Calculated properties

Task: estimate the HSE06 result for zinc-blende GaAs [F-43m] (+4.5% uniaxial strain along [110]).
Answer: calculated band gap Eg 0.7 eV
Experiment gives unstrained GaAs (F-43m) a band gap of 1.42 eV (300 K, bulk).

Q: What does LDA give for alpha-Zr [P63/mmc] (remark: without LO-TO splitting)?
A: The highest optical phonon frequency at Γ is 170 cm-1.

Q: What does rigid-ion Morse (force field) give for MgZnO2 [Pmc21] (+3% uniaxial strain along [100]) (remark: without LO-TO splitting)?
A: The highest optical phonon frequency at Γ is 634 cm-1.

Task: estimate the PET-OMat-S (machine-learned potential) result for Fe₇Ni [C2/m] (-2% biaxial strain in the (001) plane).
Answer: V/N 11 A^3/atom